{"formula": "Si–O bond scission by aqueous HF in the presence of H3O⁺ for the SiH2(OSiH3)–OSiH3 cluster model of hydrogen silsesquioxane (HSQ)", "case": "microsolvated by 3 additional H2O, c(preassociated etchant) = 1 mol/L, associative path", "xc": "r2SCAN-D4/SMD//B3LYP-D4", "remark": "this method missed its lab check; in ωB97M-V/SMD it lies below a neighboring minimum, so is no barrier from that side", "ΔG(TS2, 2 H transfers) vs. separated reactants at 25 °C [kJ mol⁻¹]": 52.4}
{"formula": "non-crystalline Ga2O3", "case": "Ga atom (bonded to 5 O; 2.99 Å from the defect) at interstitial H (charge +1; as a hydroxyl; nearest metals Ga at 2.4 Å, Ga at 2.5 Å, Ga at 3.0 Å, Ga at 3.3 Å and Ga at 3.4 Å)", "xc": "LAK on r2SCAN geometries", "remark": "such values missed their lab check; a learned potential made the glass", "⁷¹Ga C_Q [MHz]": 12.9}
{"formula": "water-induced Si–F scission in Si(OH)2F-F under aqueous conditions", "case": "pure water, 3 explicit water molecules added, associative alternative to the lowest pathway identified", "xc": "ωB97M-V/SMD//B3LYP-D4", "remark": "this method missed its lab check", "effective activation Gibbs energy at 25 °C (maximum rise above the lowest preceding minimum, reactants included) [kJ mol⁻¹]": 51.4}
{"formula": "amorphous Ga-Zn-O with Ga:Zn = 1:2", "case": "Zn atom (bonded to 4 O; 3.14 Å from the defect) at an O vacancy (charge 0; the missing O was bonded to 1 Ga and 3 Zn; nearest metals Zn at 1.5 Å, Ga at 1.7 Å, Zn at 2.0 Å, Zn at 3.1 Å and Zn at 3.2 Å)", "xc": "LAK on r2SCAN geometries", "remark": "such values missed their lab check; a learned potential made the glass", "⁶⁷Zn quadrupole coupling C_Q (eQV_zz/h) [MHz]": -27.4}
{"formula": "chlorine-covered germanium (111) surface", "case": "reaction GeH4(g) + Cl* → H* + GeH3Cl(g) (exchange with a surface group; the two bonds swap partners) at a surface Ge atom, 1.25 nm² simulation cell", "xc": "HSE06-D3(BJ)//r2SCAN+rVV10 with a CCSD(T) cluster correction", "remark": "not checked against measurements", "pre-reaction adsorption energy, negative when bound [eV]": -0.18, "energy of the separated products relative to the separated reactants [eV]": 0.01, "product-complex energy relative to the separated reactants (products adsorbed, not yet desorbed) [eV]": -0.31, "energy cost of desorbing the gaseous product from the surface [eV]": 0.32}
{"formula": "interstitial oxygen in amorphous InGaZnO4", "case": "at a site where it rests at charge 0 as a peroxide ion, with O bonded to Ga at 1.86 Å, Ga at 2.25 Å, and O bonded to Zn at 1.92 Å, Fermi level at the conduction band minimum, against ½O2", "xc": "r2SCAN", "remark": "a learned potential made the glass; not checked against measurements, and a related check on crystals missed; one site in one model; includes a lasting rearrangement of the glass", "defect formation energy, q = 0 [eV]": 0.84, "defect formation energy, q = -2 [eV]": -1.32}
{"formula": "In2O3 (Ia-3) with Si on 6.25% of the In sites (1.9×10²¹ cm⁻³)", "case": "periodic array of neutral dopants, site beside 6 O, at the undoped r2SCAN lattice, site symmetry -3, no spin-orbit coupling", "xc": "LAK on r2SCAN geometries", "remark": "the same calculation in HSE06 missed its lab check; another form is close in energy, and other methods may prefer it", "theoretical bandgap shift upon doping, measured between the host-like band edges [eV]": -0.131}
{"formula": "SiO2 on Si0.75Ge0.25(001) pseudomorphic to Si", "case": "O vacancy with added F (charge 0; spin moment 1 μB; 3.8 Å into the amorphous SiO2 from the interface; nearest its centre are Si at 0.6 Å, O at 1.3 Å and O at 1.4 Å) in a stack", "xc": "PBEsol on HSE06 geometries", "remark": "atoms' shifts narrowly missed their lab check; one small model of the interface; the alloy is an ordered stand-in", "Si 2p ΔBE due to the defect (initial state, single atom, r = 3.5 Å from the defect centre) [eV]": -0.46, "O 1s ΔBE due to the defect (initial state, single atom, r = 3.5 Å from the defect centre) [eV]": 0.07, "O 1s ΔBE due to the defect (initial state, single atom, r = 3.7 Å from the defect centre) [eV]": 0.10, "O 1s ΔBE due to the defect (initial state, single atom, r = 3.8 Å from the defect centre) [eV]": 0.02, "O 1s ΔBE due to the defect (initial state, single atom, r = 3.9 Å from the defect centre) [eV]": 0.04, "O 1s ΔBE due to the defect (initial state, single atom, r = 4.2 Å from the defect centre) [eV]": -0.05}
{"formula": "amorphous In-Ga-Zn oxide (In:Ga:Zn = 1:1:2)", "case": "Zn atom (bonded to 4 O at 1.88 to 2.07 Å), defect-free, quenched sample 3", "xc": "LAK on r2SCAN geometries", "remark": "such values missed their lab check; a learned potential made the glass", "⁶⁷Zn quadrupole coupling C_Q (eQV_zz/h) [MHz]": -26.1}
{"formula": "hydroxylated α-Al2O3(0001) termination with 15.3 μ-OH/nm²", "case": "F atom (in F5W; bonded to W; accepting an H bond from O; one of 4 alike) of the adsorbed product of the step O-H* + WF6 → O-WF5* + HF, θ = 0.73 nm⁻²", "xc": "r2SCAN ΔSCF on r2SCAN+rVV10 geometries", "remark": "its lab check passed, but had no case like this; the product may have lower forms", "BE(F 1s) relative to E_vac of the surface prior to adsorption (single-line experimental calibration) [eV]": 689.94}
{"formula": "B-Ta2O5", "sg": "#15", "case": "Mo(i)", "xc": "DD-RSH-CAM", "distance between Mo and its nearest neighbor O in the +6 charge state [angstrom]": 1.77, "distance between Mo and its nearest neighbor O in the +5 charge state [angstrom]": 1.78, "distance between Mo and its nearest neighbor O in the +4 charge state [angstrom]": 1.89, "distance between Mo and its nearest neighbor O in the +3 charge state [angstrom]": 2.02, "distance between Mo and its nearest neighbor O in the +2 charge state [angstrom]": 2.06, "distance between Mo and its nearest neighbor O in the +1 charge state [angstrom]": 2.06}
{"formula": "gaseous W(OMe)", "case": "name: methoxotungsten", "xc": "binary-encounter-Bethe (BEB) theory on Hartree-Fock orbitals with an ωB97M-V threshold", "remark": "not checked against measurements; Hartree-Fock's electronic state may differ from DFT's; a ground state's spin is unsure", "electron-impact total ionization cross section (TICS) at 50 eV [Å²]": 9.52, "electron-impact total ionization cross section (TICS) at 70 eV [Å²]": 9.83, "electron-impact total ionization cross section (TICS) at 100 eV [Å²]": 9.47, "electron-impact total ionization cross section (TICS) at 200 eV [Å²]": 7.51, "electron-impact total ionization cross section (TICS) at 500 eV [Å²]": 4.44, "electron-impact total ionization cross section (TICS) at 1000 eV [Å²]": 2.71}
{"formula": "β-Si3N4", "case": "Pt(i), total magnetic moment 1 μB for q = +1 and 0 μB for q = 0", "xc": "HISS", "remark": "one vibration describes it poorly; such values missed their lab check", "S_HR in charge state +1, from the geometry of charge state 0": 89, "energy of the effective phonon mode at charge +1, 1D configuration coordinate for the +1/0 transition [meV]": 11, "S_HR in charge state 0, from the geometry of charge state +1": 94, "energy of the effective phonon mode at charge 0, 1D configuration coordinate for the +1/0 transition [meV]": 13, "emission FWHM at 0 K for electron capture in charge state +1 [eV]": 0.41}
{"formula": "densified vitreous SiO2", "case": "one NO molecule, bottleneck aperture in one simulation box, ringed by 8 Si and 8 O atoms, centered 2.05 Å from the closest atom of the empty glass, 2.46 Å O-to-O closest contact", "xc": "PBE0-D3(BJ) on r2SCAN+rVV10 geometries", "remark": "not checked against measurements; the glass is a bond-switching model; the search can miss sites where the gas takes an electron or reacts", "E_TS − E_gas for permeation (TS: highest point of the easiest path through the glass, gas: free-gas reference state) [eV]": 1.79, "activation energy for diffusion, from the most stable site to the top of the easiest path through the glass [eV]": 1.81}
{"formula": "NH on a distorted clean cubic TaN(100) surface", "case": "adsorbed without dissociation, 0.65/nm²", "xc": "RPBE", "remark": "the same calculation in r2SCAN+rVV10 missed its lab check; the thin slab distorts; the surface is metastable, as it has a lower form", "E_ad (negative values indicate attraction to the surface) [eV]": -4.82}
{"formula": "bare Mo(110)", "case": "reaction MoCl5 → MoCl4* + Cl* at a full inhibitor layer of bis(dimethylamino)dimethylsilane (bound by SiMe2(NMe2)2 → SiC6H17N2* + ½ H2; 2.0 per nm²), 1.54 nm² cell", "xc": "r2SCAN+rVV10", "remark": "not checked against measurements; from a constrained structure, not a true saddle; the inhibitors move aside, over an unknown barrier", "transition-state level, with the zero of energy at the separated reactants [eV]": -5.55}
{"formula": "interstitial oxygen in amorphous indium gallium zinc oxide (In:Ga:Zn = 2:1:1)", "case": "at a site where it rests at charge 0 as a peroxide ion, with O bonded to In at 2.25 Å, In at 2.30 Å, In at 2.63 Å, and O bonded to In at 2.18 Å, In at 2.29 Å, In at 2.30 Å, Fermi level at the conduction band minimum, against ½O2", "xc": "HSE06", "remark": "a learned potential made the glass; not checked against measurements, and a related check on crystals missed; a single hole may be bound too weakly; one site in one model; includes a lasting rearrangement of the glass", "defect formation energy, q = -1 [eV]": 0.61}
{"formula": "N site occupied by O in a stack of amorphous HfO2 between two TaN(001) contacts with an extra 4.8 O per nm²", "case": "interface 1, 0.9 Å from the electrode's outermost plane, site bonded to 1 Hf and 5 Ta, 8.0×10¹³ /cm²", "xc": "r2SCAN", "remark": "one site in one model", "nearest-neighbor distance of the O atom, to Hf [angstrom]": 2.07, "oxygen Bader charge [e]": -1.33}
{"formula": "Si", "case": "Mo(i), charge q = 0, n_def = 1×10²⁰ cm⁻³", "xc": "HSE06 (partly with r2SCAN force constants) + T-matrix and Boltzmann transport", "remark": "the same calculation in r2SCAN missed its lab check; from a small supercell, whose images affect the defect strongly", "300 K lattice thermal conductivity with phonon MFPs boundary-limited to 20 nm [W/(m·K)]": 11.9, "300 K lattice thermal conductivity with phonon MFPs boundary-limited to 100 nm [W/(m·K)]": 21.0, "300 K lattice thermal conductivity with phonon MFPs boundary-limited to 1000 nm [W/(m·K)]": 33.4}
{"formula": "clean Ru(0001) surface", "case": "S atom (bonded to 4 F, and to 2 Ru of the surface) of intact adsorbed SF4, θ = 0.99 nm⁻²", "xc": "r2SCAN ΔSCF on r2SCAN+rVV10 geometries", "remark": "its lab check passed, but had no case like this; at best metastable, as a reacted form is lower", "S 2p3/2 binding energy (referenced to the Fermi level, calibrated to one measured line) [eV]": 166.39}
{"formula": "CH3C(CH3)(O)NC(CH3)N* → CH3C(CH3)NC(CH3)N* + O* on Cu(111)", "xc": "rev-vdW-DF2", "remark": "not checked against measurements", "surface reaction energy ΔE, each adsorbate in its own cell [eV]": 0.27}
{"formula": "borophosphosilicate glass with three B and two P to 14 Si (modelled as Si28B6P4O75)", "case": "one CH4 molecule, at one cell's lowest site, centred 2.93 Å from the nearest atom of the undisturbed glass, closest contact H to O 2.55 Å, at rest", "xc": "r2SCAN+rVV10", "remark": "the glass is a bond-switching model", "ω_harm of the guest (highest mode, fixed host) [1/cm]": 3170, "rigid-host harmonic frequency ω of guest mode 2 (in descending order of frequency) [1/cm]": 3140, "3rd largest harmonic wavenumber of the guest species with the host immobilized [1/cm]": 3120, "harmonic vibrational frequency of the guest's 4th highest mode with the glass atoms frozen [1/cm]": 3020, "harmonic vibrational frequency of the guest's 5th highest mode with the glass atoms frozen [1/cm]": 1550, "harmonic vibrational frequency of the guest's 6th highest mode with the glass atoms frozen [1/cm]": 1540}
{"formula": "NiSi", "sg": "#62", "case": "MnP prototype, b < a < c setting, [010] tensile loading, other stresses relaxed to zero", "xc": "RPBE", "remark": "not well converged with the k-mesh, so an early peak may not be real", "true tensile stress σ at ε = 1% [GPa]": 0.73, "true tensile stress σ at ε = 2.5% [GPa]": 2.01, "true tensile stress σ at ε = 5% [GPa]": 4.30, "true tensile stress σ at ε = 7.5% [GPa]": 7.16, "true tensile stress σ at ε = 10% [GPa]": 9.51, "true tensile stress σ at ε = 10.6% [GPa]": 9.55}
{"formula": "hydroxylated (-111) surface of monoclinic HfO2 with 2.3 terminal and 2.3 bridging OH groups per nm²", "case": "surface Hf atom (bonded to 6 O, and to Br of the adsorbate; 1.9 Å below the adsorbate-free surface's top heavy atom) beside the adsorbed product of the step O-HfBr3* + H2O → O-HfBr2(OH)* + HBr (earlier: HfBr4 binds at O-H and loses Br as HBr), θ = 0.76 nm⁻²", "xc": "r2SCAN+rVV10", "remark": "the product may have lower forms", "Hf-O bond length (min) [angstrom]": 2.01, "max. Hf-O bond distance [angstrom]": 2.32, "Hf–Br(ads) bond length [angstrom]": 2.95}
{"formula": "dissociative electron attachment to gas-phase SnBrI2 yielding I⁻ and SnBrI", "xc": "ωB97M-V//ωB97X-D3(BJ)", "remark": "not checked against measurements", "thermochemical onset at 0 K [eV]": -2.04}
{"formula": "m-ZrO2 (-101) slab in vacuum (P21/c, 6 cation layers)", "case": "before adsorption", "xc": "HSE06 on r2SCAN+rVV10 geometries", "remark": "not checked against measurements; the k-mesh can miss a band edge", "E_ea relative to the bulk conduction-band edge (mean of both sides) [eV]": 2.21}
{"formula": "C2H5 ligand loss (Al(Me-amd)(C2H5)* → Al(Me-amd)* + C2H5*) on IrAl(110) with mixed Al/Ir termination", "case": "Me-amd: N,N'-dimethylacetamidinate", "xc": "harmonic transition-state theory on r2SCAN+rVV10//rev-vdW-DF2", "remark": "the same calculation in rev-vdW-DF2 missed its lab check on barriers; an earlier saddle may be higher", "log10 k_f(200 °C) in s⁻¹": 9.8, "log10 k_f(300 °C) in s⁻¹": 10.7, "log10 k_f(400 °C) in s⁻¹": 11.3, "log₁₀(k_−1/s⁻¹), reverse step, per site with θ = 1 for each reacting adsorbate, T = 300 °C": 5.9}
{"formula": "interstitial O2 molecule in amorphous In-Ga-Zn oxide (In:Ga:Zn = 3:1:2)", "case": "void-adjacent site where it sits as triplet O2 in charge state 0, neither O bonded to a metal, E_F at the CBM, relative to O2 gas", "xc": "DD-PBE0", "remark": "a learned potential made the glass; not checked against measurements, and a related check on crystals missed; without dispersion; one site in one model; includes a lasting rearrangement of the glass", "defect formation energy, q = -2 [eV]": -0.99}
{"formula": "gaseous CrBr4", "xc": "r2SCAN-D4//PBE0-D3(BJ)", "triplet → BS singlet spin-state energy ΔE [kJ mol⁻¹]": 63.5}
{"formula": "the fcc Ir(111) / Pd3Si-terminated Fe2P-type Pd2Si(0001) junction", "case": "listed from the bottom up, matched at 16:3 surface cells, strained by up to 1.5%, each crystal's close-packed rows turned from the last one's by 21°", "xc": "PBEsol + Landauer transport", "remark": "the same calculation in r2SCAN missed its lab check on sharp joins of pure metals; an idealized interface", "specific resistance [fΩ m²]": 2.65, "1 − T̄ for electrons incident from the lower Ir (T̄ = mean transmission probability) [%]": 86.5, "average reflection probability of electrons arriving from the overlying Pd2Si [%]": 47.4, "area-normalised Landauer conductance, G/A [×10¹⁵ S/m²]": 0.2523}
{"formula": "gaseous AlH(CH3)I", "case": "10 Pa in 100 Pa of N2", "xc": "unimolecular rate theory on ωB97M-V//PBE0-D3(BJ)", "remark": "this method missed its lab check on main-group rates; faster routes may be missing", "log10 of the total rate of unimolecular breakdown in one step, in s⁻¹, at 100 °C": -23.9, "log10 of the total rate of unimolecular breakdown in one step, in s⁻¹, at 200 °C": -16.1, "log10 of the total rate of unimolecular breakdown in one step, in s⁻¹, at 300 °C": -11.1, "log10 of the total rate of unimolecular breakdown in one step, in s⁻¹, at 400 °C": -7.5, "thermal decomposition temperature, defined by k = 0.01 s⁻¹ for total one-step unimolecular decomposition [°C]": 645}
{"formula": "an O vacancy holding two H in amorphous Ga-Zn oxide (Ga:Zn = 5:1)", "case": "mean over sites", "xc": "HISS", "remark": "a learned potential made the glass; not checked against measurements", "H incorporation energy per atom in the vacancy, referenced to H2 gas, charge 0 when empty and 0 when filled, Fermi level at the CBM (negative is favorable) [eV]": 0.21, "H incorporation energy per atom in the vacancy, referenced to H2 gas, charge +2 when empty and 0 when filled, Fermi level at the CBM (negative is favorable) [eV]": -0.78}